Computed values

DFT-r2SCAN gives a neutral Al-on-Ni antisite defect in tetragonal Ni2ZnAl2 (space group #127) (30-atom simulation cell, with respect to the elemental phases) a ΔEf of 1.87 eV. DFT-r2SCAN predicts that a neutral vacant Eu site in rhombohedral Eu2PI (space group #166) (28-atom simulation cell, with respect to the elemental phases) has a ΔEf of 2.98 eV. vdW-DF2 gives a neutral Sc-on-Y antisite defect (site 3 of 4) in monoclinic Y4ScSe7 (space group #8) (36-atom simulation cell, with respect to the elemental phases) (remark: doubtful: it includes the strain energy of another functional's geometry) a ΔEf of 0.73 eV. DFT-HSE06 predicts that a neutral vacant Al site (next to 4 Al, 4 Pt and 4 W) in tetragonal WPtAl (space group #119) (24-atom simulation cell, with respect to the elemental phases) (remark: doubtful: it includes the strain energy of another functional's geometry) has a ΔEf of 2.93 eV. LAK gives a neutral vacant O site (next to 3 Pd) in a sheet of Pd2GeO6 (27-atom simulation cell, with respect to the elemental phases) (remark: doubtful: it includes the strain energy of another functional's geometry) a ΔEf of 1.59 eV. DFT-HSE06 gives the neutral Y self-interstitial in monoclinic Y2ZrO5 (space group #15) (32-atom simulation cell, with respect to the elemental phases) (remark: doubtful: it includes the strain energy of another functional's geometry) a ΔEf of 4.12 eV. SevenNet-0 (machine-learned potential) predicts that a neutral Bi vacancy in Pd6ZnBi (space group P4/mmm) (32-atom cell, from the pure elements) has a ΔEf of 2.10 eV. DFT-HSE06 gives a neutral H interstitial in TeO3 (space group P6322) (48-atom cell, O-rich) (remark: doubtful: it includes the strain energy of another functional's geometry) a ΔEf of -0.90 eV. DFT (LDA) predicts that a neutral vacant Zr site in trigonal HfZrSe2Te2 (space group #164) (48-atom simulation cell, with respect to the elemental phases) (remark: doubtful: it includes the strain energy of another functional's geometry) has a ΔEf of 4.90 eV. DFT-r2SCAN predicts that a neutral vacant Cu site (next to 2 Cu and 10 Pt) in triclinic Pt2Cu (space group #2) (36-atom supercell, Pt-rich conditions) has a ΔEf of 0.85 eV. rMS-RPBEl gives a neutral vacant Pd site (site 4 of 5) in tetragonal WPd12In3 (space group #123) (32-atom simulation cell, with respect to the elemental phases) (remark: doubtful: it includes the strain energy of another functional's geometry) a ΔEf of 1.96 eV. r²SCAN+rVV10 predicts that a neutral Fe-on-S antisite in NaFeS2O8 (space group C2/m) (36-atom cell, from the pure elements) (remark: not the ground state) has a ΔEf of 3.34 eV. DFT-HSE06 predicts that a neutral N interstitial in IrCo2Al4 (space group R-3m) (28-atom cell, from the pure elements) (remark: doubtful: it includes the strain energy of another functional's geometry) has a ΔEf of 0.65 eV. MS-PBEl predicts that a neutral Nb vacancy in NbMoN (space group P3m1) (27-atom cell, from the pure elements) (remark: doubtful: it includes the strain energy of another functional's geometry) has a ΔEf of 1.19 eV. PET-MAD-S 1.6 (machine-learned potential) predicts that a neutral vacant In site (3-fold site) in orthorhombic IrIn3 (space group #63) (24-atom supercell, In-rich conditions) has a ΔEf of 1.52 eV. DFT-HSE06 predicts that a neutral Hf-on-Cu antisite defect in tetragonal Hf4CuZn (space group #124) (24-atom simulation cell, with respect to the elemental phases) (remark: doubtful: it includes the strain energy of another functional's geometry) has a ΔEf of 1.13 eV. DFT-HSE06 predicts that a neutral vacant W site in orthorhombic WMo2Ru5 (space group #42) (32-atom simulation cell, with respect to the elemental phases) (remark: doubtful: it includes the strain energy of another functional's geometry) has a ΔEf of 3.80 eV. DFT (LDA) predicts that a neutral H interstitial in Ni5InTe (space group P4/mmm) (28-atom cell, from the pure elements) (remark: doubtful: it includes the strain energy of another functional's geometry) has a ΔEf of -0.43 eV. DFT-HSE06 predicts that a neutral vacant Ta site in cubic TaW2Mo (space group #225) (32-atom simulation cell, with respect to the elemental phases) (remark: doubtful: it includes the strain energy of another functional's geometry) has a ΔEf of 4.97 eV. r²SCAN+D4 predicts that a neutral Rb-on-Cs antisite defect in hexagonal CsRbLa2O4 (space group #187) (32-atom simulation cell, with respect to the elemental phases) has a ΔEf of -0.03 eV. r²SCAN+D3(BJ)-ATM gives a neutral Y vacancy (site 1 of 2) in Y3Sc2In3N8 (space group C2/m) (32-atom cell, from the pure elements) (remark: doubtful: it includes the strain energy of another functional's geometry) a ΔEf of 9.53 eV. DFT-r2SCAN gives neutral interstitial Ar in tetragonal CaIr2Ge2 (space group #139) (25-atom simulation cell, with respect to the elemental phases) a ΔEf of 7.13 eV. DFT-PBEsol predicts that a neutral vacant Pd site (site 2 of 2) in tetragonal ZrPd6Zn (space group #123) (32-atom simulation cell, with respect to the elemental phases) has a ΔEf of 1.84 eV. optB88-vdW gives a neutral vacant La site (site 2 of 2) in hexagonal LaAlGe (space group #194) (48-atom simulation cell, with respect to the elemental phases) (remark: doubtful: it includes the strain energy of another functional's geometry) a ΔEf of 2.77 eV.